Simulation summary

With DFT-PBEsol, we obtain for trigonal TiMn$_{2}$O$_{6}$ (P-31m, no. 162) (remark: not the ground state) a net moment of 0.67 μB/atom.
With optB86b-vdW, we obtain for monoclinic MnSnNi$_{10}$ (C2/m, no. 12) a net moment of 0.59 μB/atom.
Calculations on cubic MnCu$_{4}$In (F-43m, no. 216) ([110] axis strained uniaxially by +3%) with DFT-PBEsol yield a net moment of 0.67 μB/atom.
Calculations on cubic TiIrCoAl (F-43m, no. 216) (under 12 GPa) with WC yield a net moment of 0.24 μB/atom.
Calculations on monoclinic CdMn$_{4}$Se$_{4}$Te (Cm, no. 8) with hybrid DFT (HSE06) (remark: not the ground state) yield a net moment of 2.00 μB/atom.
Calculations on cubic TiCr$_{3}$N$_{4}$ (Pm-3m, no. 221) with hybrid DFT (HSE06) (remark: not the ground state) yield a net moment of 1.05 μB/atom.
Calculations on cubic MnSn (P2$_{1}$3, no. 198) with MS1 yield a net moment of 1.78 μB/atom.
With PBEsol+SOC, we obtain for tetragonal IrAsO$_{4}$ (I4$_{1}$md, no. 109) a net moment of 0.01 μB/atom.
With DFT (LDA), we obtain for cubic TiMn$_{2}$Ga (Fm-3m, no. 225) a net moment of 0.71 μB/atom.
Calculations on monoclinic CsVSe$_{2}$ (C2/c, no. 15) with DFT-PBEsol yield a net moment of 0.11 μB/atom.
Calculations on tetragonal Ba$_{2}$Cu$_{2}$MnO$_{2}$Se$_{2}$ (I4/mmm, no. 139) with DFT (r2SCAN) yield a net moment of 0.55 μB/atom.
With DFT (LDA), we obtain for tetragonal Cu$_{2}$NiCo (P4/mmm, no. 123) a net moment of 0.52 μB/atom.